Calculated properties

MS0 run on Ti3NbN in Pm-3m finished: density of electronic states g(E) within roughly 0.2 eV on either side of the Fermi level = 0.552 states/eV per atom
LDA run on MnIr3Al2 in P4/mmm (remark: not the ground state) finished: density of electronic states g(E) within roughly 0.2 eV on either side of the Fermi level = 0.441 states/eV per atom, DOS spin polarization near E_F = 82.57 %, largest atomic spin magnetic moment = 3.380 μ_B, MAE (positive for easy axis) = -0.578 meV per atom, E_MCA/V (easy axis positive) = -6.871 MJ/m³, orbital moment of the most magnetic element = 0.085 μ_B
WC run on InBPAs in R3m finished: density of electronic states g(E) within roughly 0.2 eV on either side of the Fermi level = 0.317 states/eV per atom, ⟨v_F⟩ = 7.431 10⁵ m/s
r2SCAN+SOC run on Ta2Cd in I4/mmm finished: density of electronic states g(E) within roughly 0.2 eV on either side of the Fermi level = 1.040 states/eV per atom, ⟨v_F⟩ = 3.301 10⁵ m/s
GGA-PBEsol run on Mo2W5 in R-3m, same cell size and shape as Ta2W5 finished: density of electronic states g(E) within roughly 0.2 eV on either side of the Fermi level = 0.519 states/eV per atom, Hill shear modulus = 129.4 GPa, aggregate Young's modulus Y (VRH) = 334.2 GPa, C11 = 435.4 GPa, C12 = 178.8 GPa, C13 = 190.1 GPa
GGA-PBEsol run on AlB2N2As in P3m1 finished: density of electronic states g(E) within roughly 0.2 eV on either side of the Fermi level = 0.059 states/eV per atom
PBEsol+SOC run on NaTmSe2 in R-3m finished: density of electronic states g(E) within roughly 0.2 eV on either side of the Fermi level = 2.070 states/eV per atom, largest atomic spin magnetic moment = 1.419 μ_B, largest magnitude of the atomic orbital moment μ_L = 2.493 μ_B
GGA-PBEsol run on Nb2W2CN2 in Imm2, on the lattice of Nb2Cr2CN2 finished: density of electronic states g(E) within roughly 0.2 eV on either side of the Fermi level = 0.320 states/eV per atom
EV93 run on Mg3Lu4Al in P4/mmm, (001) in-plane biaxial strain of +1.2% finished: density of electronic states g(E) within roughly 0.2 eV on either side of the Fermi level = 0.751 states/eV per atom
BEEF-vdW run on HfAgGe2 in P4/nmm finished: density of electronic states g(E) within roughly 0.2 eV on either side of the Fermi level = 0.413 states/eV per atom
MS2 run on WTa5Al2 in P-4m2 (remark: doubtful: the average over energy may be far from the value at the Fermi level itself, and can even change the other way) finished: density of electronic states g(E) within roughly 0.2 eV on either side of the Fermi level = 1.304 states/eV per atom
LDA run on VSiP in P4/nmm, on the lattice of TaSiP finished: density of electronic states g(E) within roughly 0.2 eV on either side of the Fermi level = 0.291 states/eV per atom
HSE run on HfZrNi2Si4 in P4mm, under 4 GPa finished: density of electronic states g(E) within roughly 0.2 eV on either side of the Fermi level = 0.407 states/eV per atom
r²SCAN run on Sn2GePb in P-6m2, (10-10) in-plane biaxial strain of -0.8% finished: density of electronic states g(E) within roughly 0.2 eV on either side of the Fermi level = 0.139 states/eV per atom, strain energy = 1.224 meV per atom, half-trace of the in-plane stress tensor (compression negative) = -0.674 GPa
GGA-PBEsol run on ErP in P63/mmc finished: density of electronic states g(E) within roughly 0.2 eV on either side of the Fermi level = 3.468 states/eV per atom, ⟨v_F⟩ = 0.566 10⁵ m/s, DOS spin polarization near E_F = -92.57 %
GGA-PBEsol run on TaNb2Si2 in P4/mbm finished: density of electronic states g(E) within roughly 0.2 eV on either side of the Fermi level = 0.617 states/eV per atom
GGA-PBEsol run on AgCu3Au3In in P-6m2 finished: density of electronic states g(E) within roughly 0.2 eV on either side of the Fermi level = 0.234 states/eV per atom
GGA-PBEsol run on Nb2C (niobium hemicarbide) in P-3m1, (11-20) in-plane biaxial strain of +2% finished: density of electronic states g(E) within roughly 0.2 eV on either side of the Fermi level = 0.472 states/eV per atom, ⟨v_F⟩ = 2.780 10⁵ m/s, strain energy = 15.25 meV per atom, half-trace of the in-plane stress tensor (compression negative) = 8.664 GPa
HSEsol run on HfRh4In2Si in P4/mmm, (001) in-plane biaxial strain of +2% finished: density of electronic states g(E) within roughly 0.2 eV on either side of the Fermi level = 0.415 states/eV per atom, half-trace of the in-plane stress tensor (compression negative) = 5.110 GPa
rVV10 run on PuNTe in P4/nmm finished: density of electronic states g(E) within roughly 0.2 eV on either side of the Fermi level = 1.274 states/eV per atom, DOS spin polarization near E_F = 64.69 %, largest atomic spin magnetic moment = 4.069 μ_B
GGA-PBEsol run on W2Mo2CrN5 in P3m1, under uniaxial strain of +0.75% in the [0001] direction finished: density of electronic states g(E) within roughly 0.2 eV on either side of the Fermi level = 0.621 states/eV per atom, strain energy = 1.050 meV per atom, uniaxial stress σ (positive in tension) = 5.054 GPa
GGA-PBEsol run on L12 TiCo3 in Pm-3m, under uniaxial strain of -0.75% in the [111] direction (remark: doubtful) finished: density of electronic states g(E) within roughly 0.2 eV on either side of the Fermi level = 1.310 states/eV per atom, DOS spin polarization near E_F = -20.74 %, largest atomic spin magnetic moment = 0.208 μ_B, strain energy = -6.195 meV per atom, uniaxial stress σ (positive in tension) = -0.788 GPa
GGA-PBEsol run on Fe3PtPd2Ni2 in Amm2, (010) in-plane biaxial strain of +0.5% finished: density of electronic states g(E) within roughly 0.2 eV on either side of the Fermi level = 0.825 states/eV per atom, DOS spin polarization near E_F = -61.85 %, largest atomic spin magnetic moment = 2.983 μ_B
HSE run on TaNbSn4 in I422, (110) in-plane biaxial strain of +3% finished: density of electronic states g(E) within roughly 0.2 eV on either side of the Fermi level = 0.476 states/eV per atom, strain energy = 25.95 meV per atom, half-trace of the in-plane stress tensor (compression negative) = 5.919 GPa